DFT results

Crystal, Symmetry, Theory, Shortest Eu–X distance (X in the first shell) [Å], Distance from Eu to its farthest first-shell neighbor [Å]
intermetallic EuScAl8, "C2/m, #12", LDA, 3.241, 3.608